Calculated properties

| Compound | Space group | Theory | Formation enthalpy [eV atom⁻¹] |
|---|---|---|---|
| NaLiTe | No. 62 | DFT (PBEsol) | -0.99 |